{"compound": "InGaZnO4 in the amorphous phase", "system": "O atom (neighbours Ga at 1.82 Å (which has 4 O), Zn at 1.91 Å (4 O), In at 2.27 Å (6 O); 1.47 Å from the defect) at an O vacancy (charge +2; the missing O was bonded to 1 In and 2 Ga; nearest metals Ga at 1.9 Å, Ga at 2.2 Å, In at 2.3 Å, Zn at 2.8 Å and Zn at 2.9 Å)", "method": "DFT-r2SCAN", "remark": "not checked against measurements; a learned potential made the glass; without the cell's charged background, about 0.2 eV higher per unit of positive charge; with the core hole its sign may differ", "initial-state O 1s binding-energy shift (relative to its element's mean in the defect-free film) [eV]": 0.42, "initial-state O 1s binding-energy shift (relative to the same atom without the defect) [eV]": 1.15}
{"compound": "amorphous oxide with a metal composition of In:Ga:Zn = 2:1:2", "system": "O atom (bonded to 3 In; to 3 In and 1 Ga without the defect; 2.63 Å from the defect) at an O vacancy holding one H (charge -1; as H on metal; the missing O was bonded to 2 In and 2 Zn; nearest metals In at 2.2 Å, In at 2.2 Å, Zn at 2.5 Å, Zn at 2.9 Å and Zn at 3.0 Å)", "method": "DFT-r2SCAN", "remark": "not checked against measurements; a learned potential made the glass; it may ionize in a larger cell; metals trap two of the electrons, and in HSE06 such forms are almost never as stable as charge +1; includes a lasting rearrangement of the glass; without the cell's charged background, about 0.2 eV higher per unit of positive charge; with the core hole its sign may differ", "initial-state O 1s binding-energy shift (relative to its element's mean in the defect-free film) [eV]": -0.38, "initial-state O 1s binding-energy shift (relative to the same atom without the defect) [eV]": -0.45}
{"compound": "amorphous In-Zn mixed oxide with a molar In-to-Zn ratio of 1:1", "system": "O atom (bonded to 2 In and 1 Zn; 2.82 Å from the defect) at an O vacancy (charge +2; the missing O was bonded to 3 In and 2 Zn; nearest metals In at 2.0 Å, In at 2.4 Å, Zn at 2.5 Å, Zn at 2.7 Å and In at 2.7 Å)", "method": "DFT-r2SCAN", "remark": "not checked against measurements; a learned potential made the glass; without the cell's charged background, about 0.2 eV higher per unit of positive charge; with the core hole its sign may differ", "initial-state O 1s binding-energy shift (relative to its element's mean in the defect-free film) [eV]": 0.10, "initial-state O 1s binding-energy shift (relative to the same atom without the defect) [eV]": -0.20}